Calculated properties

Within r2SCAN+rVV10, a Cd$_{2}$P$_{3}$SbSn$_{2}$(001) slab [#5] (top layer half a plane of Sb, then Cd) is found to have an outer atoms move out from slab middle (Sb) of -0.23 Å.